{"compound": "O vacancy with added N near the interface of SiO2 on the polar faces of GaN", "system": "0.7 Å into the amorphous SiO2 from interface 1, the Ga face, (0001), of GaN against SiO2", "method": "r2SCAN meta-GGA", "remark": "one site in one model; the same calculation in HSE06 missed its lab check", "transition level above valence band of GaN (+1/0) [eV]": 0.10, "transition level above valence band of GaN (0/-1) [eV]": 1.42}
{"compound": "•N≡Ga3 dangling bond with the N replaced by S, near the interface of Si3N4 on polar-face GaN", "system": "1.0 Å into the GaN from interface 2, the N face, (000-1), of GaN against Si3N4", "method": "TASK", "remark": "one site in one model; a metastable level in HSE06; the carrier is trapped on other atoms nearby; the same calculation in HSE06 missed its lab check", "transition level above valence band of GaN (+1/0) [eV]": 0.38}
{"compound": "near-interface V_Ga at Al2SiO5/GaN(0001)", "system": "0.8 Å into the GaN from interface 1, the Ga face, (0001), of GaN against Al2SiO5, at a site bonded to 3 N + 1 O", "method": "TASK", "remark": "one site in one model; the defect moves or rebonds away from this site; includes a wider rearrangement of the stack; not converged with the cell's size; the same calculation in HSE06 missed its lab check", "transition level above valence band of GaN (+3/+1) [eV]": 1.02}
{"compound": "near-interface V_Ga at Al2O3/GaN(0001)", "system": "3.4 Å into the GaN from interface 1, the Ga face, (0001), of GaN against Al2O3", "method": "r2SCAN meta-GGA", "remark": "one site in one model; a metastable level in HSE06; the defect moves or rebonds away from this site; includes a wider rearrangement of the stack; the same calculation in HSE06 missed its lab check", "transition level above valence band of GaN (+1/0) [eV]": 0.33}
{"compound": "Al vacancy near the pseudomorphic Al0.5Ga0.5N/GaN(0001) interface", "system": "4.1 Å into the Al0.5Ga0.5N from interface 1, the Ga face, (0001), of GaN against Al0.5Ga0.5N, at a site bonded to 4 N", "method": "HISS", "remark": "one site in one model; a metastable level in HSE06; the defect moves or rebonds away from this site; not converged with the cell's size; the same calculation in HSE06 missed its lab check", "transition level above valence band of GaN (+3/+2) [eV]": 1.43}